transition-state theory on ωB97M-V//r²SCAN+rVV10 with a CCSD(T) cluster correction run on hydrogen-terminated Si(001)-2×1 surface, reaction Ge2H6(g) + H* → GeH3* + GeH4(g) (exchange with a surface group; the molecule's Ge atom gives one of its own H atoms to the leaving group, and takes the surface's) at a surface Si atom, lateral cell area of 2.36 nm² (remark: not checked against measurements; a lower path may exist) finished: log10 k (s⁻¹) for barrier crossing from the adsorbed state, 800 °C = 4.4, log10 k (s⁻¹) for barrier crossing from the adsorbed state, 1000 °C = 5.8